[r2SCAN meta-GGA] Hf2NbZn6 (P6/mmm): Re εr at 633 nm wavelength = 3.6, Im(ε) at 633 nm = 17
[r2SCAN meta-GGA] Hf3Zn11 (Immm): Re εr at 633 nm wavelength = 0.36, Im(ε) at 633 nm = 19
[r2SCAN meta-GGA] Ni4P4Ti5 (I4/m): Re εr at 633 nm wavelength = 1.3, Im(ε) at 633 nm = 17
[r2SCAN meta-GGA] Mo4Zr (I4/m): Re εr at 633 nm wavelength = -3.5, Im(ε) at 633 nm = 28
[r2SCAN meta-GGA] FeNi4 (Immm): Re εr at 633 nm wavelength = -9.7, Im(ε) at 633 nm = 26
[r2SCAN+rVV10] CaNi3Sr (P3m1): Re εr at 633 nm wavelength = -5.6, Im(ε) at 633 nm = 8.9
[r2SCAN+rVV10] BaAu2Sb2 (P4/nmm): Re εr at 633 nm wavelength = 3.0, Im(ε) at 633 nm = 16
[r2SCAN meta-GGA] CaZn2 (Imma): Re εr at 633 nm wavelength = -12, Im(ε) at 633 nm = 21
[r2SCAN meta-GGA] Ba2MgAu3 (Fmmm): Re εr at 633 nm wavelength = -7.6, Im(ε) at 633 nm = 12
[r2SCAN meta-GGA] BaLa3Ru (C2/m): Re εr at 633 nm wavelength = -2.4, Im(ε) at 633 nm = 17
[r2SCAN meta-GGA] As2PY3 (P-3m1): Re εr at 633 nm wavelength = 8.1, Im(ε) at 633 nm = 10
[r2SCAN meta-GGA] IrPt (P4/nmm): Re εr at 633 nm wavelength = -28, Im(ε) at 633 nm = 28
[r2SCAN meta-GGA] La2Pd6Si (P-3m1): Re εr at 633 nm wavelength = 5.8, Im(ε) at 633 nm = 20
[r2SCAN meta-GGA] Cu3GaGe (Pmmn): Re εr at 633 nm wavelength = -20, Im(ε) at 633 nm = 24
[r2SCAN+rVV10] AsPSb2 (Pm): Re εr at 633 nm wavelength = 2.5, Im(ε) at 633 nm = 36
[r2SCAN meta-GGA] Ca2YAg3 (Cmmm): Re εr at 633 nm wavelength = -2.8, Im(ε) at 633 nm = 7.3